Within ωB97M-V with measured sublimation enthalpies, the reaction Mo(PhEt)2(g) + 2 chd(g) → Mo(s) + 2 cyclo[C(CHCH2)CHCHCHCHCH](g) + 2 cyclo[CH2CH2CH2CH2CHCH](g) (PhEt: ethylbenzene, chd: 1,3-cyclohexadiene) (remark: this method missed its lab check) is found to have a ΔH_298K for the reaction of -1.84 eV.
the reaction Ru(EtCp)2(g) + 4 HCHO(g) → Ru(s) + 7 C2H2(g) + 4 CO(g) + 6 H2(g) was studied in ωB97M(2) with measured sublimation enthalpies (remark: the same calculation in ωB97M-V missed its lab check), where its ΔH_298K for the reaction equals 16.43 eV.
Within ωB97M(2) with measured sublimation enthalpies, the reaction Ir(cod)Cp(g) + 7/6 HCHO(g) → Ir(s) + 17/6 CpH(g) + 7/6 H2O(g) (cod: 1,5-cyclooctadiene) (remark: the same calculation in ωB97M-V missed its lab check) is found to have a ΔH_298K for the reaction of 1.00 eV.
Within CCSD(T) with measured sublimation enthalpies, the reaction Rh(acac)(CO)2(g) + 3/2 Al(CH3)3(g) → Rh(s) + 3/2 Al(acac)(CH3)2(g) + 1/8 Hacac(g) + 3/8 CO2(g) (Hacac: acetylacetone (enol), acac: acetylacetonate) is found to have a ΔH_298K for the reaction of -4.18 eV.